DFT results

r²SCAN+rVV10 predicts that C<sub>34</sub>H<sub>18</sub>O<sub>20</sub>Sr<sub>5</sub> in P-1, #2 has a density of states effective mass of holes of 13 m₀, an effective density of states at the valence band edge at 300 K of 1.2e+21 cm^-3 and a VB1–VB2 splitting of 0.00 eV.
r²SCAN+rVV10 predicts that the silver iodide AgI<sub>2</sub> in P-1, #2 has a density of states effective mass of holes of 1.0 m₀, an effective density of states at the valence band edge at 300 K of 2.6e+19 cm^-3 and a VB1–VB2 splitting of 0.12 eV.
r²SCAN+rVV10 predicts that ordered SnSe<sub>0.5</sub>S<sub>0.5</sub> in Pmn2<sub>1</sub>, #31 has a density of states effective mass of holes of 1.2 m₀, an effective density of states at the valence band edge at 300 K of 3.5e+19 cm^-3 and a VB1–VB2 splitting of 0.00 eV.
r²SCAN+rVV10 predicts that ScPSe<sub>4</sub> in P-1, #2 has a density of states effective mass of holes of 2.7 m₀, an effective density of states at the valence band edge at 300 K of 1.1e+20 cm^-3 and a VB1–VB2 splitting of 0.11 eV.
r²SCAN+rVV10 gives CuAsO4 in C2/m a density of states effective mass of holes of 5.7 m₀, an effective density of states at the valence band edge at 300 K of 3.4e+20 cm^-3 and a VB1–VB2 splitting of 0.52 eV.
r²SCAN+rVV10 gives SmB6O8[B(OH)3](OH)5 in P-1 a density of states effective mass of holes of 9.3 m₀, an effective density of states at the valence band edge at 300 K of 7.2e+20 cm^-3 and a VB1–VB2 splitting of 0.02 eV.
r²SCAN+rVV10 predicts that SbSeI (antimony selenide iodide) in P2<sub>1</sub>/m, #11 has a density of states effective mass of holes of 2.1 m₀, an effective density of states at the valence band edge at 300 K of 7.4e+19 cm^-3 and a VB1–VB2 splitting of 0.32 eV.
r²SCAN+rVV10 predicts that LuTeAt in Pmmn, #59 has a density of states effective mass of holes of 0.64 m₀, an effective density of states at the valence band edge at 300 K of 1.3e+19 cm^-3 and a VB1–VB2 splitting of 0.09 eV.